Formula; Symmetry; Functional; Result
Sr₃Pd₂Si₄; C2/m; r2SCAN; energy of formation -0.71 eV per atom
La₃BiPO; P2₁/m; r2SCAN+rVV10; computed band gap 0.00 eV
SrCo₃P₂; C2/m; r2SCAN; energy of formation -0.58 eV per atom
AgInTeS; I2₁2₁2₁; r2SCAN with spin–orbit coupling; "valence split off energy 0.37 eV; valence spin splitting 0.00 meV; valence spin splitting coefficient α 0.17 eV Å; conduction spin splitting 0.00 meV; conduction spin splitting coefficient α 0.07 eV Å"
Hf₂ZnSb; P2₁/m; r2SCAN; "electrons per atom (filled shells, Hf 5d) 3.4; band centre from the Fermi level (filled shells, Hf 5d) -2.08 eV; electrons per atom (filled shells, Zn 3d) 9.9; band centre from the Fermi level (filled shells, Zn 3d) -7.72 eV; electrons per atom (filled shells, Sb 5s) 1.5; band centre from the Fermi level (filled shells, Sb 5s) -10.78 eV"
CoF₃; P4/mbm; r2SCAN+U; "mean Bader basin volume (Co) 7.1 Å³; mean Bader basin volume (F) 14.7 Å³"
Ni₃RhAs₈; P2/m; r2SCAN; "electrons per atom (filled shells, As 4p) 3.4; band centre from the Fermi level (filled shells, As 4p) -3.72 eV"
ordered Ba₀.₂Sr₀.₈H₂; R-3m; r2SCAN; "nearest neighbours (Sr–H) 2.53 Å; nearest neighbours (Ba–H) 2.64 Å"
Sc₃Pd₄In₂; P-3m1; r2SCAN; "permittivity at 633 nm (ε1) -2.8; permittivity at 633 nm (ε2) 11"
ZrCu₂P₂; Cmcm; r2SCAN; "unscreened plasma energy of free electrons 3.90 eV; least unscreened plasma energy over polarisations 2.43 eV; lowest plasmon 18.86 eV; sunlight absorbed by an opaque piece 42 %; daylight through a 10 nm film 21 %; width of hyperbolic range 0.00 eV"
Ca₂B₆O₁₁; P2₁/c; HSE06; computed band gap 7.52 eV
Ti7Bi; I4/mmm; r2SCAN; "shear modulus 39.7 GPa; Young's modulus 106 GPa; Poisson ratio 0.33; density 6.18 g/cm³; hydrostatic bulk modulus 107 GPa; universal anisotropy index 6.5"
CaHCl₂; C2/m; r2SCAN+rVV10; "electron mass (at 13° from c) 0.84 m_e; electron mass (along b) 1.3 m_e; electron mass (at 13° from the normal to the bc plane) 3.1 m_e"
Sc₁₂Co₆Ga; Im-3; r2SCAN; "magnetisation 0.029 T; spin polarisation at Fermi level -36 %"
LaPtAg; Pnma; r2SCAN; "interband ε2 (0.5 eV) 73; interband ε2 (0.75 eV) 55; interband ε2 (1 eV) 31; interband ε2 (1.25 eV) 20; interband ε2 (1.5 eV) 16; interband ε2 (2 eV) 11"
Rh₅SnAs; P4/mmm; r2SCAN; "interband ε2 (3 eV) 13; interband ε2 (5 eV) 6.8"
LaW₈O₂₄; I4/mmm; r2SCAN+U; hydrostatic bulk modulus 248 GPa
KCe(CO3)(PO4); P21; r2SCAN; distance to the next valence band 0.00 eV
SrPO₃F; P2₁/c; r2SCAN with spin–orbit coupling; "valence spin splitting 0.00 meV; valence spin splitting coefficient α 0.00 eV Å; conduction spin splitting 0.00 meV; conduction spin splitting coefficient α 0.00 eV Å"
Nb2PdSe2S4; C2/m; r2SCAN+rVV10; "elastic constant (C44) 27.6 GPa; elastic constant (C55) 17.5 GPa; elastic constant (C66) 8.1 GPa; elastic constant (C15) 3.5 GPa; elastic constant (C25) 4.5 GPa; elastic constant (C35) 20.8 GPa"
Na₇Ga₂P₅; P2₁/m; r2SCAN; "hole mass (at 10° from the normal to the bc plane) 0.61 m_e; hole mass (along b) 1.1 m_e; hole mass (at 10° from c) 6.7 m_e"
Ca4AsP2; I-42d; r2SCAN; "nearest neighbours (Ca–P) 2.88 Å; nearest neighbours (Ca–As) 2.94 Å"
La₃CoGa; C2/m; r2SCAN; "interband ε2 (0.5 eV) 77; interband ε2 (0.75 eV) 53; interband ε2 (1 eV) 36; interband ε2 (1.25 eV) 32; interband ε2 (1.5 eV) 29; interband ε2 (2 eV) 23"
AgGe₂SiP₄; Fmm2; r2SCAN; "nearest neighbours (Si–P) 2.25 Å; nearest neighbours (Ge–P) 2.38 Å; nearest neighbours (Ag–P) 2.45 Å"
K₄Np₃PuS₈; R-3m; r2SCAN+rVV10; "sizes of spin moments (with spin-orbit coupling, Np) 3.50 μB; sizes of spin moments (with spin-orbit coupling, Pu) 4.62 μB; net spin moment (with spin-orbit coupling) 16.48 μB per formula unit"
KPd2S3; R-3m; r2SCAN; "electron density of states mass 1.1 m_e; effective density of conduction states at 300 K 3e+19 per cm³; distance to the next conduction band 0.40 eV; hole mass 2.6 m_e; hole density of states mass 9.1 m_e; effective density of valence states at 300 K 6.9e+20 per cm³"
double perovskite Ca₂FeIrO₆; -; r2SCAN+U shifted to the HSE06 gap; "refractive index at long wavelengths 3.05; electronic permittivity 9.28; refractive index at 589 nm 1.67; birefringence at long wavelengths 0.486; birefringence at 589 nm 0.816; onset of direct absorption at 1 per μm 1.44 eV"
Ra2NiN2; I4/mmm; r2SCAN; volume 23.2 Å³ per atom
Au4In2Ga; Cmcm; r2SCAN; "nearest neighbours (Au–Ga) 2.57 Å; nearest neighbours (Au–Au) 2.71 Å; nearest neighbours (Au–In) 2.75 Å"
CdZnTeSe; I2₁2₁2₁; r2SCAN+rVV10; "mean Bader charge (Cd) 0.70 e; mean Bader charge (Zn) 0.72 e; mean Bader charge (Te) -0.60 e; mean Bader charge (Se) -0.82 e"
Ba₂PtO₄; I4/mmm; r2SCAN; "states at the Fermi level per eV per atom of its element (Ba 5d) 0.039; states at the Fermi level per eV per atom of its element (Pt 5d) 1.35; states at the Fermi level per eV per atom of its element (O 2p) 0.35"
Fe2P-type Pt₂Ge; -; r2SCAN; "interband ε2 (0.5 eV) 9.6; interband ε2 (0.75 eV) 4.6; interband ε2 (1 eV) 14; interband ε2 (1.25 eV) 22; interband ε2 (1.5 eV) 26; interband ε2 (2 eV) 30"